compound & case & method & remark & result \\
\hline
Si0.5Ge0.5(100)-(2×1), with one Cl on each dimer atom & etch step (*Si)GeCl3 + H(g) → *Si• + GeHCl3(g) (H• breaking the last Ge-Si back bond, from the Ge side; once the site has reacted with 2 Cl2), at a site with one Ge that starts bonded to Cl at 2.18, Cl at 2.18, Cl at 2.20, Cl at 2.77 and Si at 2.53 Å, whose 2.53 Å bond breaks, 1.22 nm² cell & r2SCAN+rVV10 & includes the strain of a crowded layer; one random arrangement of the alloy & zero-point energy correction to the adsorption energy prior to reaction 0.01 eV \\
surface site with coordination number 5 on α-AlF$_3$(01-12) & ligand transfer F* + TiCl4 → Cl* + TiFCl3, which hands Cl to a top Al atom (originally bonded to 5 F; already with 1 Cl in place of as many F), 1.92 nm² cell & r2SCAN+rVV10 & - & ZPE correction to the adsorption energy before reaction 0.04 eV \\
β-Si$_3$N$_4$(0001) surface with 6.0 NH$_2$ groups and 6.0 NH groups per nm² & etch step (*N)2TiF2 + HF(g) → (*N)TiF3 + *NH (HF breaking the Ti-N back bond; once the site has reacted with 1 HF; Ti in place of the reacting Si atom; the site also has a dative bond to *NH2), 1.50 nm² cell & r2SCAN+rVV10 & - & zero-point energy correction to the adsorption energy prior to reaction 0.05 eV \\
(2×1) Ge(100) with one fluorine atom chemisorbed on each atom of the surface dimers & etch step (*Ge)GeF3 + HCl(g) → *GeH + GeClF3(g) (HCl breaking the last Ge-Ge back bond; once the site has reacted with 2 F2), 1.28 nm² cell & r2SCAN+rVV10 & - & zero-point energy correction to the adsorption energy prior to reaction 0.05 eV \\
amorphous Si$_2$N$_2$O surface with 1.7 NH$_2$/nm², 3.4 OH/nm² and 3.4 NH/nm² & etch step (*N)(*O)2Si(NH2) + HCl(g) → (*N)(*O)2SiCl + NH3(g) (HCl replacing NH2), at the Si that starts bonded to O at 1.63, O at 1.64, N at 1.71 and N at 1.72 Å, whose 1.71 Å bond breaks, 1.18 nm² cell & r2SCAN+rVV10 & a proton is already shared or passed in the adsorbed state; one patch of a glass that a learned potential made; one site of one small amorphous model; the surface is metastable, as it has a lower form & zero-point energy correction to the adsorption energy prior to reaction 0.18 eV \\
fluorinated m-HfO$_2$(-111), F areal density 18.3 × 10¹⁴ cm⁻² & ligand transfer F* + Al(CH3)3 → CH3* + AlF(CH3)2, which hands CH3 to a top Hf atom (originally bonded to 5 F and 3 O; already with 2 CH3 in place of as many F), 1.31 nm² cell & r2SCAN+rVV10 & the starting surface has a lower form; the surface is metastable, as it has a lower form & ZPE correction to the adsorption energy before reaction 0.05 eV \\
Si(100)-(2×1), with one OH and one H on each dimer, and every OH on the same side of the row & etch step (*Si)2(*SiH)Si(OH) + HBr(g) → (*Si)2(*SiH)SiBr + H2O(g) (HBr replacing OH), 1.18 nm² cell & r2SCAN+rVV10 & a proton is already shared or passed in the adsorbed state; the surface is metastable, as it has a lower form & ZPE correction to the adsorption energy before reaction 0.09 eV \\
hydroxylated wurtzite ZnO(0001) with 5.6 bridging OH/nm² & reaction O-H* + In(acac)3 → O-In(acac)2* + Hacac (first ligand exchange), 1.08 nm² cell & r2SCAN+rVV10 & a bond of the adsorbed molecule has already changed; the polar slab has an unscreened field & ZPE correction to the adsorption energy of the unreacted adsorbed state 0.03 eV \\